Simulation summary

We ran harmonic transition-state theory on RPBE//rev-vdW-DF2 on the reaction Ir(cod)(Cp)* + O* → Ir(cod)* + cyclo[CH(O)CHCHCHCH]* on Ir(100) (cod: 1,5-cyclooctadiene) (remark: the path may rise further; the barrier may be too low, as DFT didn't follow the whole path; only an estimate, as no saddle converged) and found that its base-10 logarithm of the per-site forward rate constant in s⁻¹ at 200 °C and unit coverages is 11.4, its base-10 logarithm of the per-site forward rate constant in s⁻¹ at 300 °C and unit coverages is 11.5, its base-10 logarithm of the per-site forward rate constant in s⁻¹ at 400 °C and unit coverages is 11.6 and its log10 of the site-normalized backward rate constant in s⁻¹ at unit coverages, 300 °C is -8.4.